Simulation summary

| compound | space group | case | theory | conduction band minimum below the vacuum level [eV] |
|---|---|---|---|---|
| LiTlSe2 | I-42d | (110) surface, 8.4 Å film | hybrid DFT (HSE06) | 4.37 |